DFT results

r2SCAN+rVV10 gives SnLa₂I₈ (C2/m) a closest Sn–I contact distance of 3.14 Å and a closest La–I contact distance of 3.17 Å.